{"formula": "RuScY2", "sg": "Pnma, no. 62", "xc": "r2SCAN", "stiffness matrix element C11 [GPa]": 107, "stiffness matrix element C12 [GPa]": 45.6, "stiffness matrix element C13 [GPa]": 53.7, "stiffness matrix element C22 [GPa]": 109, "stiffness matrix element C23 [GPa]": 40.0, "stiffness matrix element C33 [GPa]": 102}
{"formula": "LaAgAl3", "sg": "I4mm", "xc": "r2SCAN", "stiffness matrix element C11 [GPa]": 138, "stiffness matrix element C12 [GPa]": 41.6, "stiffness matrix element C13 [GPa]": 63.8, "stiffness matrix element C33 [GPa]": 122, "stiffness matrix element C44 [GPa]": 57.1, "stiffness matrix element C66 [GPa]": 52.5}
{"formula": "C9H8AgN5O3S2", "sg": "P21, no. 4", "xc": "r²SCAN+rVV10", "stiffness matrix element C44 [GPa]": 7.9, "stiffness matrix element C55 [GPa]": 3.4, "stiffness matrix element C66 [GPa]": 5.6, "stiffness matrix element C15 [GPa]": -0.2, "stiffness matrix element C25 [GPa]": 2.2, "stiffness matrix element C35 [GPa]": 1.6}
{"formula": "IrRhFeNb", "sg": "I-4m2, no. 119", "xc": "r2SCAN", "stiffness matrix element C11 [GPa]": 324, "stiffness matrix element C12 [GPa]": 183, "stiffness matrix element C13 [GPa]": 205, "stiffness matrix element C33 [GPa]": 379, "stiffness matrix element C44 [GPa]": 130, "stiffness matrix element C66 [GPa]": 145}
{"formula": "C12H16CaK2N12O16", "sg": "C2/m, no. 12", "xc": "r²SCAN+rVV10", "stiffness matrix element C44 [GPa]": 2.2, "stiffness matrix element C55 [GPa]": 27.2, "stiffness matrix element C66 [GPa]": 2.7, "stiffness matrix element C15 [GPa]": 21.5, "stiffness matrix element C25 [GPa]": 11.0, "stiffness matrix element C35 [GPa]": 11.1}
{"formula": "Sc8AsP3Te4", "sg": "R-3m, no. 166", "xc": "r2SCAN", "stiffness matrix element C11 [GPa]": 154, "stiffness matrix element C12 [GPa]": 40.1, "stiffness matrix element C13 [GPa]": 51.8, "stiffness matrix element C33 [GPa]": 144, "stiffness matrix element C44 [GPa]": 64.2, "stiffness matrix element C14 [GPa]": -15.8}
{"formula": "In2Ba3O6", "sg": "I4/mmm, no. 139", "xc": "r2SCAN", "stiffness matrix element C11 [GPa]": 149, "stiffness matrix element C12 [GPa]": 108, "stiffness matrix element C13 [GPa]": 59.2, "stiffness matrix element C33 [GPa]": 159, "stiffness matrix element C44 [GPa]": 41.0, "stiffness matrix element C66 [GPa]": 68.2}
{"formula": "ThSb", "sg": "Pm-3m, no. 221", "xc": "r²SCAN+rVV10", "stiffness matrix element C11 [GPa]": 160, "stiffness matrix element C12 [GPa]": 47.2, "stiffness matrix element C44 [GPa]": 34.1}
{"formula": "ZrCoGa2", "sg": "Cmcm", "xc": "r2SCAN", "stiffness matrix element C11 [GPa]": 245, "stiffness matrix element C12 [GPa]": 86.1, "stiffness matrix element C13 [GPa]": 145, "stiffness matrix element C22 [GPa]": 256, "stiffness matrix element C23 [GPa]": 83.2, "stiffness matrix element C33 [GPa]": 220}
{"formula": "C12H24CdN10O10", "sg": "P-1", "xc": "r²SCAN+rVV10", "stiffness matrix element C44 [GPa]": 13.0, "stiffness matrix element C55 [GPa]": 7.8, "stiffness matrix element C66 [GPa]": 16.0, "stiffness matrix element C14 [GPa]": -1.3, "stiffness matrix element C15 [GPa]": 0.7, "stiffness matrix element C16 [GPa]": -3.8}
{"formula": "Ga4Ca3Si2", "sg": "C2/m, no. 12", "xc": "r2SCAN", "stiffness matrix element C11 [GPa]": 98.4, "stiffness matrix element C12 [GPa]": 28.9, "stiffness matrix element C13 [GPa]": 33.8, "stiffness matrix element C22 [GPa]": 162, "stiffness matrix element C23 [GPa]": 35.5, "stiffness matrix element C33 [GPa]": 116}
{"formula": "C10H13NaO9", "sg": "P-1, no. 2", "xc": "r²SCAN+rVV10", "stiffness matrix element C11 [GPa]": 34.7, "stiffness matrix element C12 [GPa]": 17.2, "stiffness matrix element C13 [GPa]": 12.9, "stiffness matrix element C22 [GPa]": 23.4, "stiffness matrix element C23 [GPa]": 9.3, "stiffness matrix element C33 [GPa]": 41.4}
{"formula": "SnSb3Te6", "sg": "Cm, no. 8", "xc": "r²SCAN+rVV10", "stiffness matrix element C44 [GPa]": 20.8, "stiffness matrix element C55 [GPa]": 15.6, "stiffness matrix element C66 [GPa]": 10.8, "stiffness matrix element C15 [GPa]": -2.0, "stiffness matrix element C25 [GPa]": 6.1, "stiffness matrix element C35 [GPa]": -7.5}
{"formula": "MgPdPtCu", "sg": "Pmmm", "xc": "r2SCAN", "stiffness matrix element C44 [GPa]": 76.5, "stiffness matrix element C55 [GPa]": 89.4, "stiffness matrix element C66 [GPa]": 87.8}
{"formula": "AuCuBa2Sb2", "sg": "P-6m2, no. 187", "xc": "r²SCAN+rVV10", "stiffness matrix element C11 [GPa]": 111, "stiffness matrix element C12 [GPa]": 39.6, "stiffness matrix element C13 [GPa]": 28.9, "stiffness matrix element C33 [GPa]": 67.9, "stiffness matrix element C44 [GPa]": 30.2}
{"formula": "NaLaS2O8", "sg": "P-1, no. 2", "xc": "r2SCAN", "stiffness matrix element C24 [GPa]": -7.6, "stiffness matrix element C25 [GPa]": 5.6, "stiffness matrix element C26 [GPa]": 4.4, "stiffness matrix element C34 [GPa]": -8.1, "stiffness matrix element C35 [GPa]": 0.0, "stiffness matrix element C36 [GPa]": -4.6}
{"formula": "Hg2Cs3F9", "sg": "P-3m1, no. 164", "xc": "r2SCAN", "stiffness matrix element C11 [GPa]": 39.9, "stiffness matrix element C12 [GPa]": 17.0, "stiffness matrix element C13 [GPa]": 15.6, "stiffness matrix element C33 [GPa]": 34.7, "stiffness matrix element C44 [GPa]": 9.0, "stiffness matrix element C14 [GPa]": 0.1}
{"formula": "VCr2S4", "sg": "Cm, no. 8", "xc": "r2SCAN", "stiffness matrix element C44 [GPa]": 67.8, "stiffness matrix element C55 [GPa]": 57.5, "stiffness matrix element C66 [GPa]": 57.0, "stiffness matrix element C15 [GPa]": -11.8, "stiffness matrix element C25 [GPa]": 9.2, "stiffness matrix element C35 [GPa]": 19.8}
{"formula": "MgN2H6I2", "sg": "C2/m, no. 12", "xc": "r²SCAN+rVV10", "stiffness matrix element C11 [GPa]": 24.7, "stiffness matrix element C12 [GPa]": 12.6, "stiffness matrix element C13 [GPa]": 9.7, "stiffness matrix element C22 [GPa]": 23.7, "stiffness matrix element C23 [GPa]": 9.8, "stiffness matrix element C33 [GPa]": 38.1}
{"formula": "W2VB4", "sg": "Immm, no. 71", "xc": "r2SCAN", "stiffness matrix element C11 [GPa]": 627, "stiffness matrix element C12 [GPa]": 153, "stiffness matrix element C13 [GPa]": 208, "stiffness matrix element C22 [GPa]": 523, "stiffness matrix element C23 [GPa]": 244, "stiffness matrix element C33 [GPa]": 589}
{"formula": "AgInH2P2O8", "sg": "P21/c, no. 14", "xc": "r2SCAN", "stiffness matrix element C11 [GPa]": 138, "stiffness matrix element C12 [GPa]": 37.3, "stiffness matrix element C13 [GPa]": 54.6, "stiffness matrix element C22 [GPa]": 99.3, "stiffness matrix element C23 [GPa]": 44.7, "stiffness matrix element C33 [GPa]": 175}
{"formula": "RhSc2Ge2", "sg": "P4/mbm, no. 127", "xc": "r2SCAN", "stiffness matrix element C11 [GPa]": 186, "stiffness matrix element C12 [GPa]": 147, "stiffness matrix element C13 [GPa]": 71.9, "stiffness matrix element C33 [GPa]": 202, "stiffness matrix element C44 [GPa]": 75.4, "stiffness matrix element C66 [GPa]": 99.8}
{"formula": "FeBaTeO6", "sg": "P312, no. 149", "xc": "r²SCAN+U", "stiffness matrix element C11 [GPa]": 186, "stiffness matrix element C12 [GPa]": 89.9, "stiffness matrix element C13 [GPa]": 52.5, "stiffness matrix element C33 [GPa]": 116, "stiffness matrix element C44 [GPa]": 35.7, "stiffness matrix element C15 [GPa]": -17.7}
{"formula": "AuTlCl4", "sg": "C2/c, no. 15", "xc": "r²SCAN+rVV10", "stiffness matrix element C46 [GPa]": -3.2}
{"formula": "Y6AuZn5", "sg": "Cmmm", "xc": "r2SCAN", "stiffness matrix element C11 [GPa]": 124, "stiffness matrix element C12 [GPa]": 33.6, "stiffness matrix element C13 [GPa]": 53.1, "stiffness matrix element C22 [GPa]": 126, "stiffness matrix element C23 [GPa]": 50.5, "stiffness matrix element C33 [GPa]": 104}
{"formula": "AgSrBa", "sg": "C2/m, no. 12", "xc": "r2SCAN", "stiffness matrix element C44 [GPa]": 10.1, "stiffness matrix element C55 [GPa]": 8.2, "stiffness matrix element C66 [GPa]": 8.5, "stiffness matrix element C15 [GPa]": -0.5, "stiffness matrix element C25 [GPa]": 1.2, "stiffness matrix element C35 [GPa]": 4.3}
{"formula": "AgLaSrTeSe2", "sg": "Cmcm, no. 63", "xc": "r²SCAN+rVV10", "remark": "elastically unstable", "stiffness matrix element C11 [GPa]": 94.7, "stiffness matrix element C12 [GPa]": 27.5, "stiffness matrix element C13 [GPa]": 15.1, "stiffness matrix element C22 [GPa]": 52.9, "stiffness matrix element C23 [GPa]": 22.5, "stiffness matrix element C33 [GPa]": 67.1}
{"formula": "C5H7BrO2", "sg": "P212121, no. 19", "xc": "r²SCAN+rVV10", "stiffness matrix element C44 [GPa]": 8.9, "stiffness matrix element C55 [GPa]": 3.7, "stiffness matrix element C66 [GPa]": 8.3}
{"formula": "Pd4Pt2Sn", "sg": "C2/m", "xc": "r2SCAN", "stiffness matrix element C11 [GPa]": 291, "stiffness matrix element C12 [GPa]": 176, "stiffness matrix element C13 [GPa]": 143, "stiffness matrix element C22 [GPa]": 240, "stiffness matrix element C23 [GPa]": 177, "stiffness matrix element C33 [GPa]": 270}
{"formula": "CuSe", "sg": "F-43m, no. 216", "xc": "r2SCAN", "stiffness matrix element C11 [GPa]": 85.7, "stiffness matrix element C12 [GPa]": 73.7, "stiffness matrix element C44 [GPa]": 18.5}
{"formula": "ZnPt6Ba2Ge", "sg": "C2/m, no. 12", "xc": "r2SCAN", "stiffness matrix element C46 [GPa]": -9.2}
{"formula": "MnNiSe2", "sg": "P-3m1, no. 164", "xc": "r2SCAN", "stiffness matrix element C11 [GPa]": 136, "stiffness matrix element C12 [GPa]": 57.7, "stiffness matrix element C13 [GPa]": 52.4, "stiffness matrix element C33 [GPa]": 135, "stiffness matrix element C44 [GPa]": 35.1, "stiffness matrix element C14 [GPa]": 0.0}